Simulation summary

| compound | functional | shortest interfacial C–Ru bond, adsorbate C to surface Ru [Å] | largest C-C bond length inside the adsorbate [Å] |
|---|---|---|---|
| adsorbed CH₃C(C)C(CH)CH₃ on Ru(10-11) | rev-vdW-DF2 | 2.04 | 1.51 |